Computed values

Cu6AsPS4Se4 [Amm2]
functional: MACE-MPA-0 (machine-learned potential)
transverse elastic wave velocity in the polycrystal: 2.044 km/s
θ_D from elastic constants: 252.6 K

Au2SnBi [Pmmn], (100) surface, 11.0 Å film
functional: r²SCAN+SOC
remark: doubtful: it includes the strain energy of another functional's geometry
surface energy per unit area: 0.60 J m-2

B2 NiAl [Pm-3m], Pt substituting for Al, 1 in 16
functional: MACE-MPA-0 (machine-learned potential)
substitutional energy: 0.41 eV

Al3P2Sb [Imm2], (100) surface, 12.1 Å film
functional: r²SCAN+D4
remark: doubtful: it includes the strain energy of another functional's geometry
surface energy per unit area: 0.91 J m-2

Ni3InN [Pm-3m], Sc substituting for In, 1 in 8
functional: r²SCAN+SOC
density of states within about 0.4 eV of the Fermi energy: 0.417 states/eV per atom

ordered Hg0.25Zn0.75Se [P3m1]
functional: r²SCAN+SOC
remark: doubtful: it includes the strain energy of another functional's geometry
formation energy per atom: -0.68 eV per atom

fluorite-type PtIn2
functional: GGA-PBEsol
formation energy per atom: -0.48 eV per atom

RuPb2 [P4_2/mnm]
functional: HSE
atomic volume: 25.6 Å³ per atom